First-principles data

Compound, Symmetry, System, Theory, Result, observed
Cu5Pt, Cmmm, -2% uniaxial strain along [001], GGA-PBEsol, volume per atom 12.1 Å³/atom, -
FeO6Pb2Ta, Fm-3m, -, GGA-PBEsol, volume per atom 12.7 Å³/atom, -
L12 trinickel silicide, -, -, MACE-MPA-0 (machine-learned potential), formation energy from the elements -0.44 eV atom⁻¹, formation enthalpy = -35.5 kcal/mol (298 K)
Cd2ClP, P3m1, -, PBE+D3(BJ), volume per atom 27.8 Å³/atom, -
LiPt3, Pm-3m, -, GGA-PBE, density of states within about 0.2 eV of the Fermi energy 0.549 states/eV per atom, -
Hf2N5NbZr2, R-3m, -, vdW-DF2, density of states within about 0.2 eV of the Fermi energy 0.370 states/eV per atom, -
FeLuPt, Imma, on the lattice of GdFePt, GGA-PBE, density of states within about 0.2 eV of the Fermi energy 0.708 states/eV per atom; degree of spin polarisation around E_F -38.81 %; largest local magnetic moment (spin contribution) 2.535 Bohr magnetons, -
ScGaB2N4, P-42m, +1.6% uniaxial strain along [110], SevenNet-0 (machine-learned potential), volume per atom 9.2 Å³/atom, -
Hg4Ni, Im-3m, -, GGA-PBEsol, volume per atom 21.8 Å³/atom, -
Zn4GeSiO8, I-4, +1.2% shear strain between [001] and [100], DFT-LDA, hole effective mass m_h* harmonically averaged over directions 3.522 mₑ; E_strain 0.304 meV per atom; τ_shear 0.726 GPa, -
BaCaO6Sn2, Amm2, -, TPSS, volume per atom 13.9 Å³/atom, -
Pb5SSe4, I4/mmm, -, MACE-MPA-0 (machine-learned potential), volume per atom 29.7 Å³/atom, -
aluminum nitride, P6_3/mmc, at 2 GPa, rev-vdW-DF2, calculated VBM–CBM gap 1.81 eV, AlN (P63mc) at ambient pressure: band gap = 6.02 eV
D022 TiAl3, I4/mmm, at 1.5 GPa, r²SCAN, density of states within about 0.2 eV of the Fermi energy 0.395 states/eV per atom; Fermi-surface average of v_F 5.072 10⁵ m/s, -
AlBiO6Sc2, R3, -, GGA-PBE, volume per atom 12.2 Å³/atom, -
HfSi2Ti, P2_1/m, -, GGA-PBE, cell length a 5.142 Å; b-axis length 3.715 Å; cell parameter along the c axis 6.749 Å; ρ_calc 7.278 g/cm^3; mean distance to the closest neighbouring atom 2.538 Å; β angle of the conventional unit cell 90.97 deg, -